Calculated properties

Task: estimate the r²SCAN on HSE06 geometries result for vanadium on the Ga site in zinc blende gallium arsenide (charge 0, spin 1, about Td symmetry, nucleus: As with 4 Ga at 2.45 to 2.46 Å, 6.18 Å from the atom with the most spin, mean of 12 alike) (remark: the isotropic part lacks core polarization; in a test radical the isotropic part was over 25% off the all-electron value).
Answer: Fermi contact hyperfine constant of ⁷⁵As -0.72 MHz and ⁷⁵As anisotropic hyperfine constant b (A∥ = a + 2b) -0.64 MHz